DFT results

crystal  symmetry  system  method  electron affinity [eV]
monoclinic As2HfO8Sr(101)  C2/m, monoclinic  top layer 2 O, then 2 O and As, from the bulk band edges  r²SCAN  3.19
orthorhombic MgO3V(111)  Cmcm, orthorhombic  top layer O, then O and MgV, from the bulk band edges  r²SCAN  2.63
TlBiTe2  R-3m  (10-11) surface, ending in half a plane of Tl over Te, from the bulk band edges  HSE  4.00
orthorhombic O15S2Sb6(010)  Ccc2, orthorhombic  top layer O, then Sb, from the bulk band edges  HSE  2.72
monoclinic As6BaPt4(001)  C2/c, monoclinic  top layer half a layer of BaPt2, then As, from the bulk band edges  r²SCAN  3.48
orthorhombic BeGeN2(100)  Pna2_1, orthorhombic  top layer BeGeN2, then BeGeN2, from the bulk band edges  HSE  1.59
monoclinic BaMoO4(001)  C2/m, monoclinic  top layer BaO2 (out of BaO3), then 2 O, from the bulk band edges  HSE  1.98
monoclinic CuGaSSe(11-1)  Cc, monoclinic  top layer Cu, then S, from the bulk band edges  HSE  4.07
monoclinic Ba3P3Sn(001)  P2_1/c, monoclinic  top layer Ba, then Ba and Sn, from the bulk band edges  r²SCAN+rVV10  1.76
PbSe3  P21/m  (001) surface, ending in Se over Se and Se, from the bulk band edges  HSE  4.37
Sr2CaWO6  P21/c  (10-1) surface, ending in O over O, from the bulk band edges  HSE  2.13
monoclinic ordered Hf0.5Zr0.5O2(100)  P2_1/c, monoclinic  top layer O, then Zr, from the bulk band edges  r²SCAN  2.56
orthorhombic Ga2Ru(001)  Fddd, orthorhombic  top layer Ga2Ru, then Ga2Ru, from the bulk band edges  r²SCAN  3.84
TeSeO4  Cc  (100) surface, ending in O over TeSeO2, from the bulk band edges  r²SCAN  3.78
rhombohedral ordered Ba0.5Sr0.5Se0.5S0.5(10-11)  R3m, rhombohedral  top layer half a layer of Ba, then Se, from the bulk band edges  HSE  1.40
cuspidine-type Ga2La4O9(010)  -  top layer 2 Ga, then 2 O, half a layer of O, 2 O and 2 La, from the bulk band edges  r²SCAN  1.67
orthorhombic AgF3Ni(001)  Cmcm, orthorhombic  top layer AgF, then F, from the bulk band edges  r²SCAN+U  4.11
T′-La2CuO4  I4/mmm  (103) surface, ending in half a plane of O over O and La, from the bulk band edges  r²SCAN  5.06
rhombohedral Ba2ClN(0001)  R-3m, rhombohedral  top layer half a layer of Cl, then Ba, from the bulk band edges  HSE  3.18
rhombohedral Ca2Hf7O16(01-12)  R-3, rhombohedral  top layer O, then O and Hf, from the bulk band edges  HSE  1.10
orthorhombic CaCr2O4(101)  Pnma, orthorhombic  top layer O, then O and Cr, from the bulk band edges  r²SCAN+U  2.72
monoclinic CuI2O6(001)  P2_1, monoclinic  top layer I, then O and O, from the bulk band edges  r²SCAN  4.45
betaII-Li2MnO4Si(110)  -  top layer Mn, then O, from the bulk band edges  HSE  0.50
cubic ordered Mg0.75Cd0.25S(110)  P-43m, cubic  top layer MgCdS2, then Mg2S2, from the bulk band edges  HSE  3.41